DFT results

| crystal | space group | system | method | remark | electron affinity [eV] |
|---|---|---|---|---|---|
| CrBa3N3 | P63/m | (0001) face, thickness t = 10.8 Å | r2SCAN | - | 1.8 |
| CoCaF4 | I41/a | (101) face, thickness t = 9.4 Å | r2SCAN | - | 2.3 |
| ordered MgSe0.5Te0.5 | P3m1 | (11-20) face, thickness t = 8.8 Å | PBEsol | - | 3.5 |
| ordered SnS0.5Se0.5 | Pmc21 | two-dimensional (2D) nanosheet, 2-layer | rev-vdW-DF2 | doubtful | 3.7 |
| UO2F2 | - | substitutional Se impurity at the F site in a sheet, substitution level 1/14 | PBEsol | doubtful: the result may have an error that comes from the set-up or the analysis | 7.6 |
| ordered In0.5Ga0.5Se | P3m1 | two-dimensional (2D) nanosheet, layer count 1 | PBEsol+D3 | doubtful | 4.3 |
| CsLiHgF6 | P312 | (11-20) surface, 8.2 Å film | LDA | doubtful: the cells may differ in a second way, such as a distortion that only some of them made, so their differences needn't come from the stated change | 7.5 |
| BaLi2GeO4 | I-42m | (100) face, thickness t = 13.4 Å | HSE06 | - | 2.3 |
| Mo2TiS3Se3 | Cm | two-dimensional (2D) nanosheet, layer count 1 | rVV10 | doubtful | 5.7 |
| Ga2TeS | P-3m1 | sheet, 1 layer | rev-vdW-DF2 | doubtful | 4.1 |
| CsBr | - | (10-10) slab, ~13 Å thick, outermost Cs replaced by K | r2SCAN | - | 1.0 |
| InKTe2 | I4/mcm | (100) face, thickness t = 8.6 Å | r2SCAN | - | 3.8 |
| Cd2SSe | P3m1 | (11-20) surface, 8.4 Å film | LDA | - | 4.5 |
| InSb2Se | P-1 | (010) face, thickness t = 7.0 Å | LDA | - | 3.9 |
| ordered AlP0.4Sb0.6 | Imm2 | (100) face, thickness t = 4.2 Å | r2SCAN | - | 3.7 |
| BiAuSr | F-43m | (110) face, thickness t = 12.5 Å | PBEsol | - | 3.5 |